Computed values

PET-OMat-S (machine-learned potential) predicts that the (110) surface of Mg2NiAg in Fm-3m (11.1 Å film) has a surface energy of 1.0 J/m2.
DFT (PBEsol) predicts that CaP3 (calcium triphosphide) in C2/m has a computed band gap of 0.0 eV.